Simulation summary

amorphous SiO2 with 4.1 Si-CH3 groups/nm², C atom (in a molecule with no bond to the surface; bonded to 2 H, N and C; one of 4 alike) of intact adsorbed Hf(NEtMe)4, adsorbed at an areal density of 0.69/nm² / r2SCAN+rVV10 (remark: one small patch, and a learned potential made the glass) / bond length C-H: 1.10 Å / bond length C-N: 1.45 Å / bond length C-C: 1.53 Å / height above the adsorbate-free surface's top heavy atom: 2.7 Å
an isolated pair of neutral Sc and Br atoms, lowest electronic state found, head-on collision, by centre-of-mass energy / scalar-relativistic ωB97M-V (remark: not checked against measurements) / distance of closest approach (at 1000 eV): 0.543 Å / distance of closest approach (at 3000 eV): 0.3767 Å
single Ag atom on freestanding 1T-TiS2 monolayer with two S vacancies at nearest sites on opposite faces / r2SCAN+rVV10 (remark: not checked against measurements; the empty opening is metastable) / barrier to pass through the sheet from where it lands: 1.20 eV
reaction Mo(PhMe)* → Mo* + PhMe* on Mo(110) / RPBE//rev-vdW-DF2 / activation barrier from the adsorbed reactant: 0.31 eV
amorphous In-Ga-Zn oxide (In:Ga:Zn = 4:2:3), O atom (bonded to 2 In and 1 Ga at 2.03 to 2.16 Å), defect-free, quenched sample 2 / HSE06 on r2SCAN geometries (remark: such values missed their lab check; a learned potential made the glass) / quadrupole coupling C_Q of ¹⁷O: 4.43 MHz
Zn at the coincidence interface of Cu(111) with two sheets of graphene, substituting on the most compressed Cu site, one solute atom per 0.66 nm², matched at 12:13 surface cells, rotated by 16.1°, graphene strained by -1.5% and -1.5% / r2SCAN+rVV10 (remark: not checked against measurements; an idealized interface, with no sites tried inside the graphene) / segregation energy from a substitutional site in bulk Cu (negative if bound): 0.05 eV
reaction Ir(C2H4)2(acac)* → Ir(CH3C(O)CC(CH3)O)(C2H4)2* + H* on Ir(211), acac: acetylacetonate / r2SCAN+rVV10//rev-vdW-DF2 (remark: this method puts whole depositions too far uphill) / reaction energy (each species adsorbed separately): -1.76 eV
amorphous InGaZnO4, O atom (bonded to 2 In, 1 Ga and 1 Zn; 1.85 Å from the defect) at interstitial H (charge +1; as a hydroxyl; nearest metals Zn at 2.2 Å, In at 2.6 Å, Ga at 2.7 Å, In at 2.8 Å and Ga at 2.9 Å) / r2SCAN (remark: not checked against measurements; a learned potential made the glass; without the cell's charged background, about 0.2 eV higher per unit of positive charge; with the core hole its sign may differ) / initial-state O 1s binding-energy shift (relative to its element's mean in the defect-free film): 0.08 eV / initial-state O 1s binding-energy shift (relative to the same atom without the defect): -0.13 eV
amorphous Al2O3 on amorphous SiO2, O atom (bonded to 2 Si at 1.60 to 1.61 Å with an angle of 150°; 2.4 Å from the defect's centre; 6.4 Å into the amorphous SiO2 from the interface) at an O vacancy (charge 0; 5.9 Å into the amorphous SiO2 from the interface) in a stack / r2SCAN ΔSCF on HSE06 geometries (remark: atoms' shifts narrowly missed their lab check; one small model of the interface; includes this model's interface dipole) / core-level O 1s binding-energy shift (relative to the mean line inside the amorphous Al2O3 without the defect): 0.41 eV
gas-phase reaction C6H5NH2 + SiF(OSiH3)3 → HF + Si(OSiH3)3(NHC6H5), second reactant: a molecular model of a fluoride; surface modeled: silica / PW6B95-D3(BJ)//ωB97X-D3(BJ) (remark: not checked against measurements) / reaction enthalpy at 298 K: 73.0 kJ/mol
alpha-Al2O3 [R-3c], C on O's site next to a vacancy of O, charge 0, C1 symmetry / r2SCAN / mean distance from C to 3 Al neighbours (for the defect's C): 1.868 Å / net spin moment: 0 μB
reaction MoO2Br2(g) + 5 SiH3CH3(g) → MoSi2(s) + SiBr2(g) + 2 SiO(g) + 15/2 H2(g) + 5 CH3(g) / optB88-vdW//rev-vdW-DF2 (remark: this method missed its lab check, putting depositions too far uphill) / electronic reaction energy: 12.63 eV / reaction free energy with each gas at 1 bar (200 °C): 5.95 eV / reaction free energy with each gas at 1 bar (300 °C): 4.75 eV / reaction free energy with each gas at 1 bar (400 °C): 3.54 eV
monoclinic ZrO2 [P21/c, #14], Zr-site Ca, charge -2, atom: O with 2 Zr at 1.97 to 2.06 Å and 1 Ca at 2.22 Å, 2.2 Å from the defect / r2SCAN ΔSCF (remark: such values missed their lab check) / core-level O 1s binding-energy shift (relative to the same site in the perfect crystal): -0.87 eV / core-level O 1s binding-energy shift (relative to the mean over O's sites in the perfect crystal): -1.09 eV / initial-state part of the O 1s shift (relative to the same site in the perfect crystal): -0.91 eV / final-state (screening) part of the O 1s shift (relative to the same site in the perfect crystal): 0.04 eV
AlN, Al-site Ge, charge 0, spin 1/2, about Cs symmetry, nucleus: Ge with 4 N at 1.97 to 2.00 Å, part of the defect and with the most spin / PBEsol on HSE06 geometries (remark: this charge is never the stable one) / quadrupole coupling eQVzz/h of ⁷³Ge: 7.97 MHz / net spin on the atom (in its Voronoi cell): 0.232 electrons
Si, Zn–Fe defect pair (Zn_{Si}–Fe_{i}), charge 0, spin 2, about Cs symmetry, nucleus: Si with 4 Si at 2.34 to 2.36 Å, 4.81 Å from the atom with the most spin, mean of 2 alike / PBEsol on HSE06 geometries / net spin on the atom (in its Voronoi cell): 0.041 electrons
amorphous MoO3 with 4.1 OH per nm² (a model of molybdenum's native oxide), reaction OH* + BuPO3H2 → O2P(OH)Bu* + H2O (BuPO3H2 = butylphosphonic acid), 1.46 nm² cell, gas at 10 Pa / transition-state theory on HSE06-D3(BJ)//r2SCAN+rVV10 (remark: not checked against measurements; one patch of a glass that a learned potential made; the path is probably at a poor site) / Arrhenius activation energy of desorption of the gaseous product (250 °C): 0.96 eV / log10 of the rate constant of desorption of the gaseous product in s⁻¹ (250 °C): 7.9